With r2SCAN, we obtain for Sr2RuIO6 (Pmn21) a magnetic moment per atom of 0.00 μB/atom.

Calculations on YScMnNiIr (Cc) with r2SCAN yield a magnetic moment per atom of 0.00 μB/atom.

With r²SCAN+rVV10, we obtain for ZrGaBiO₅ (P1̄) a magnetic moment per atom of 0.00 μB/atom.

Calculations on ZrBa₃O₅ (P4/mmm) with r2SCAN yield a magnetic moment per atom of 0.00 μB/atom.

Calculations on RbCuCoO2 (Pbcn) with r²SCAN+U yield a magnetic moment per atom of 0.00 μB/atom.

With r2SCAN, we obtain for Cr₈GaCd₃AsS₁₅ (Pm) a magnetic moment per atom of 0.86 μB/atom.

With r2SCAN, we obtain for SnMn₂Ge (Imm2) a magnetic moment per atom of 0.00 μB/atom.

With r²SCAN+rVV10, we obtain for BiAg₂GeO₅ (P3̄) a magnetic moment per atom of 0.00 μB/atom.

Calculations on Ga₃NbB₂ (P3̄m1) with r2SCAN yield a magnetic moment per atom of 0.00 μB/atom.

With r2SCAN, we obtain for Mn2RhO6 (P42/mnm) a magnetic moment per atom of 0.00 μB/atom.

With r2SCAN, we obtain for BaLa3O3 (P4/nmm) a magnetic moment per atom of 0.19 μB/atom.

With r2SCAN, we obtain for ZrSrAs₂ (R3̄m) a magnetic moment per atom of 0.00 μB/atom.

With r²SCAN+U+rVV10, we obtain for silica (R3̄m) a magnetic moment per atom of 0.00 μB/atom.

With r2SCAN, we obtain for ZnFe (P4/mmm) a magnetic moment per atom of 1.26 μB/atom.

Calculations on ZnBe3Mo4N8 (Cm) with PBEsol yield a magnetic moment per atom of 0.00 μB/atom.

Calculations on MoGaO₂ (P2/m) with r2SCAN yield a magnetic moment per atom of 0.00 μB/atom.